DFT results

MgCd2Zn2Se5 (Imm2) was studied in r2SCAN meta-GGA, where its hole mass (harmonic mean over directions) equals 0.372 m_e, its shear modulus (Hill average) equals 20.03 GPa, its Young's modulus (Hill average) equals 53.69 GPa, its Poisson's ratio (Hill average) equals 0.340 and its longitudinal speed of sound in a polycrystal equals 4.070 km/s.
Br2ICl (C2/m) was studied in DFT-LDA, where its hole mass (harmonic mean over directions) equals 1.196 m_e, its shear modulus (Hill average) equals 7.82 GPa, its Young's modulus (Hill average) equals 20.34 GPa, its highest zone-centre vibration of the computed cell equals 264.6 cm⁻¹, its energy of mixing from BrCl and BrI in the Cmcm structure equals -14.08 meV/atom and its Poisson's ratio (Hill average) equals 0.300.
Within DFT (PBEsol), monoclinic KLiPdO₂ (C2/m) (remark: doubtful) is found to have a hole mass (harmonic mean over directions) of 2.268 m_e.
tetragonal LuScCu₂O₂S₂ (P4mm) was studied in PBEsol+U+D3(BJ)-ATM, where its hole mass (harmonic mean over directions) equals 0.595 m_e, its shear modulus (Hill average) equals 37.57 GPa, its Young's modulus (Hill average) equals 101.5 GPa, its elastic constant C11 equals 227.0 GPa and its elastic constant C12 equals 74.05 GPa.
rhombohedral Mg₂SCl₂ (R-3m) was studied in r2SCAN+D3(BJ) (remark: doubtful), where its hole mass (harmonic mean over directions) equals 0.694 m_e.
Within r2SCAN meta-GGA, NbRuAs (F-43m) is found to have a hole mass (harmonic mean over directions) of 0.604 m_e.
orthorhombic Ba₂Sr₂AsBiO (Imm2) was studied in HISS, where its hole mass (harmonic mean over directions) equals 0.326 m_e, its shear modulus (Hill average) equals 24.01 GPa, its Young's modulus (Hill average) equals 59.81 GPa, its highest zone-centre vibration of the computed cell equals 320.5 cm⁻¹, its energy of mixing from Sr4AsBiO and Ba4AsBiO in the I4mm structure equals 11.65 meV/atom and its Poisson's ratio (Hill average) equals 0.245.
Within r2SCAN+D3(BJ), Ba3GeS2O3 (R3m) is found to have a hole mass (harmonic mean over directions) of 0.822 m_e.
Within DFT (PBEsol), LiAg3In2Cl6 (C2) is found to have a hole mass (harmonic mean over directions) of 1.082 m_e and a highest zone-centre vibration of the computed cell of 294.6 cm⁻¹.
Within SCAN, monoclinic GaB₂AlN₃As (Pm) (remark: doubtful: the gap is so narrow that the bands may be inverted) is found to have a hole mass (harmonic mean over directions) of 0.390 m_e.
rhombohedral Sc₃In₃BN₇ (R3m) was studied in DFT (PBEsol) (remark: doubtful), where its hole mass (harmonic mean over directions) equals 0.476 m_e.
Within DFT (PBEsol), LiBaSeH (P4/nmm) is found to have a hole mass (harmonic mean over directions) of 0.473 m_e.
Within r2SCAN+rVV10, orthorhombic K₂Li₂TeSe (Pmc2₁) is found to have a hole mass (harmonic mean over directions) of 0.721 m_e and an energy of mixing from KLiTe and KLiSe in the Pnma structure of 15.07 meV/atom.
Within optB88-vdW, BaSrTiSe4 (P21/m) is found to have a hole mass (harmonic mean over directions) of 0.762 m_e.
monoclinic MgSbTe₂Br (C2/m) was studied in DFT (PBEsol), where its hole mass (harmonic mean over directions) equals 0.443 m_e, its shear modulus (Hill average) equals 15.08 GPa, its Young's modulus (Hill average) equals 37.73 GPa, its Poisson's ratio (Hill average) equals 0.251 and its longitudinal speed of sound in a polycrystal equals 2.947 km/s.
triclinic Hf₂TiSe₄S₂ (P-1) was studied in optB88-vdW (remark: doubtful: the gap is so narrow that the bands may be inverted), where its hole mass (harmonic mean over directions) equals 0.304 m_e.